Simulation summary

RPA+rSE@PBEsol//r2SCAN+rVV10 predicts that MoOCl4 adsorbed on α-cristobalite SiO2(101) with 4.9 single silanols per nm² (coverage 0.61 per nm², intact) (remark: not checked against measurements) has an adsorption energy (negative if bound) of -0.96 eV.